Computed values

With MACE-MPA-0 (machine-learned potential), we obtain for Ti4TaNb3Te4 in I4mm (remark: doubtful: it includes the strain energy of another functional's geometry) a ΔE_mix vs. P4/nmm TiNbTe and P4/nmm TiTaTe of -1.180 meV atom⁻¹.